SrZrO3 [R3c], in the CaZrO3 lattice; r2SCANh; calculated electronic band gap: 5.39 eV
BaRuAs [P4/nmm], biaxial ε∥ = -1%, (001) plane; OFR2; volume per atom: 27.9 A^3/atom